Computed values

monoclinic Mg<sub>2</sub>AgAl<sub>2</sub> (C2/m) was studied in r2SCAN meta-GGA, where its elastic stiffness constant C<sub>46</sub> equals -4.6 GPa.